DFT results

| Compound | Space group | Theory | Result |
|---|---|---|---|
| Co2 Ge2 La1 Mg1 | P4mm | r2SCAN | interband imaginary permittivity ε″ at 3 eV 13; interband imaginary permittivity ε″ at 5 eV 8.8 |
| As2 Ca1 Mn1 Pd1 | I4̄m2 | r2SCAN | interband imaginary permittivity ε″ at 0.5 eV 16; interband imaginary permittivity ε″ at 0.75 eV 17; interband imaginary permittivity ε″ at 1 eV 26; interband imaginary permittivity ε″ at 1.25 eV 22; interband imaginary permittivity ε″ at 1.5 eV 18; interband imaginary permittivity ε″ at 2 eV 11 |
| Ag1 La2 Sb1 | P4/mmm | r²SCAN+rVV10 | interband imaginary permittivity ε″ at 0.5 eV 35; interband imaginary permittivity ε″ at 0.75 eV 37; interband imaginary permittivity ε″ at 1 eV 32; interband imaginary permittivity ε″ at 1.25 eV 23; interband imaginary permittivity ε″ at 1.5 eV 17; interband imaginary permittivity ε″ at 2 eV 12 |
| SrMg2InGa | I4mm | r2SCAN | interband imaginary permittivity ε″ at 0.5 eV 26; interband imaginary permittivity ε″ at 0.75 eV 15; interband imaginary permittivity ε″ at 1 eV 13; interband imaginary permittivity ε″ at 1.25 eV 11; interband imaginary permittivity ε″ at 1.5 eV 21; interband imaginary permittivity ε″ at 2 eV 20 |